Computed values

r2SCAN+U gives MgCoF<sub>4</sub> (space group I-42m) a ⟨q<sub>Bader</sub>⟩(Mg) of 1.81 e, a ⟨q<sub>Bader</sub>⟩(Co) of 1.56 e and a ⟨q<sub>Bader</sub>⟩(F) of -0.84 e.
r2SCAN gives FeGeOTe (space group P2<sub>1</sub>2<sub>1</sub>2<sub>1</sub>) a V<sub>zz</sub>(Fe) of 3.61 ×10²¹ V/m², a Fe-site field-gradient asymmetry parameter of 0.64, a V<sub>zz</sub>(Ge) of -9.29 ×10²¹ V/m², a Ge-site field-gradient asymmetry parameter of 0.62, an abs(C<sub>Q</sub>) for Ge of 44.0 MHz and a highest Ge NQR frequency of 7.10 MHz.
r2SCAN+rVV10 predicts that RbHgTaBr<sub>6</sub> (space group P-31c) has a per-atom electron population of the occupied Rb(4p) states of 6.0, a centroid of the occupied Rb 4p PDOS (E<sub>VBM</sub> = 0) of -10.90 eV, a per-atom electron population of the occupied Hg(5d) states of 10, a centroid of the occupied Hg 5d PDOS (E<sub>VBM</sub> = 0) of -4.59 eV, a per-atom electron population of the occupied Ta(5d) states of 3.4 and a per-atom electron population of the occupied Br(4p) states of 5.3.
r2SCAN predicts that La<sub>3</sub>SnO<sub>6</sub> (space group R-3) has a shear modulus of 38.1 GPa, a Young's modulus of 103 GPa, a Poisson ratio (ν) of 0.35, a ρ of 5.99 g/cc, a bulk modulus B of 116 GPa and a universal elastic anisotropy (A<sub>U</sub>) of 0.30.
r2SCAN+U+rVV10 predicts that ordered MnI<sub>1.5</sub>Cl<sub>0.5</sub> (space group C2/m) has an atomic volume of 32.4 Å^3/atom.
r2SCAN gives SrRh<sub>2</sub>Si (space group Pmmn) a mean atoms-in-molecules (AIM) basin volume for Sr of 19.3 Å^3, a mean atoms-in-molecules (AIM) basin volume for Rh of 22.2 Å^3 and a mean atoms-in-molecules (AIM) basin volume for Si of 14.6 Å^3.
r2SCAN predicts that NaHg<sub>2</sub>O<sub>2</sub>Br (space group P6<sub>2</sub>22) has an abs(C<sub>Q</sub>) for O of 8.13 MHz, a highest O NQR frequency of 2.31 MHz, a V<sub>zz</sub>(Br) of -3.64 ×10²¹ V/m², a Br-site field-gradient asymmetry parameter of 0.58, an abs(C<sub>Q</sub>) for Br of 27.2 MHz and a highest Br NQR frequency of 14.3 MHz.
r2SCAN gives LaYRh<sub>2</sub> (space group P4/mmm) a σ<sub>abs</sub>/V for a small spherical nanoparticle in water at λ = 400–700 nm of 17 μm²/μm³ and a σ<sub>abs</sub>/V for a small spherical nanoparticle in water at λ = 700–1350 nm of 6.3 μm²/μm³.